Computed values

Formula, Symmetry, System, Functional, Remark, ΔE_sub [eV]
SnPtS₃Te, Cm, "Bi_{Te} (site 1 of 2), substituted fraction x = 1/4", rVV10, -, 0.24
cesium manganese telluride (Cs₂Mn₃Te₄), Ibam, "Bi_{Te}, substituted fraction x = 1/16", PET-OMat-S (machine-learned potential), not the ground state, 1.71